At the r2SCAN level, the S_i defect in Pt2Ge3 [Pnma] shows a V(host + one S atom) − V(host) of 20.6 Å³ and a change in total magnetization of the cell upon insertion of one S atom of 0.00 μB. At the r2SCAN level, interstitial S in Ti2InN [P63/mmc] shows a V(host + one S atom) − V(host) of 30.0 Å³ and a change in total magnetization of the cell upon insertion of one S atom of 0.00 μB.